Computed values

Crystal	Symmetry	Functional	Lowest zone-center optical phonon frequency (negative if imaginary) [cm-1]
MgCd2HgSe4	Cm	PET-MAD-S 1.6 (machine-learned potential)	25.56
ordered In0.5Ga0.5Sb	Cm, #8	PET-OMat-S (machine-learned potential)	36.63